According to PBE0-D3(BJ)//ωB97X-D3(BJ), the gas-phase dipolar dissociation e⁻ + Al(GeH3)Cl2 → AlCl2⁻ + GeH3⁺ + e⁻ (remark: not checked against measurements) has a thermochemical threshold Eth(0 K) of 8.66 eV.